Task: estimate the r2SCAN+rVV10 result for SiH4 adsorbed on the hydrogen-terminated Si0.5Ge0.5(100) surface with a (2×1) dimer reconstruction and a single H on each dimer atom (intact molecule, surface coverage 0.82 nm^-2) (remark: not checked against measurements; one random arrangement of the alloy).
Answer: E_slab+ads − E_slab − E_ads,free -0.20 eV

Task: estimate the r2SCAN+rVV10 result for Hf(NMe2)4 adsorbed on Ir(111), with a quarter layer of O in fcc hollows (2×2) (intact molecule, surface coverage 0.98 nm^-2).
Answer: Bader charge on the adsorbate (net, positive for electron loss) 0.59 e and ΔΦ_ads -1.61 eV

Task: estimate the r²SCAN result for interstitial H in Ni2Si (space group Pnma) (most stable site, H next to 5 Ni and 1 Si).
Answer: QTAIM atomic charge q(H) -0.24 e and H Bader volume 2.7 Å³

Task: estimate the transition-state theory on HSE06//r2SCAN+rVV10 with r2SCAN+rVV10's prefactor result for In_1 on clean InAs(110) (remark: the same calculation in r2SCAN+rVV10 missed its lab check on barriers).
Answer: single-path hopping rate in the second most favorable direction at 25 °C 46000 s⁻¹, single-path hopping rate in the second most favorable direction at 100 °C 1.5e+06 s⁻¹, single-path hopping rate in the second most favorable direction at 250 °C 8e+07 s⁻¹ and single-path hopping rate in the second most favorable direction at 400 °C 7.2e+08 s⁻¹

Q: What does HSE06 give for Se_Si in diamond cubic Si (total magnetic moment 0 μB for q = +2 and 1 μB for q = +1)?
A: The generalized coordinate change ΔQ, charge states +2/+1 is 0.42 amu^½ Å and the largest single-atom relaxation between charge states +2 and +1 is 0.02 Å.

Q: What does optB88-vdW//rev-vdW-DF2 give for CHCCH/Cu(111) (remark: the same calculation in rev-vdW-DF2 missed its lab check)?
A: The ΔE_f [CH4(g)/H2(g) reference] is 5.24 eV.

Q: What does r2SCAN+rVV10 give for the etch step (*O)3TiF + HF(g) → (*O)2TiF2···*OH (HF adding across the Ti-O back bond; Ti in place of the reacting Si atom) on α-cristobalite SiO2(101) surface with 4.9 single silanols/nm² (simulation box with 1.63 nm² in-plane area)?
A: The zero-point contribution to the activation barrier measured from the adsorbed reactant is -0.07 eV, the change in zero-point energy from the separated reactants to the transition state is 0.01 eV, the zero-point energy correction to the adsorption energy prior to reaction is 0.08 eV and the vibrational zero-point correction to the product energy with respect to the infinitely separated reactants is 0.11 eV.

Task: estimate the ωB97M-V//ωB97X-D3(BJ) result for gaseous NiO2 (name: nickel dioxide) (remark: a ground state's spin is unsure).
Answer: proportion of O 2p character in the vertically ionised molecular orbital 97 % and rms radius of the orbital vacated by ionization without geometry relaxation 1.9 Å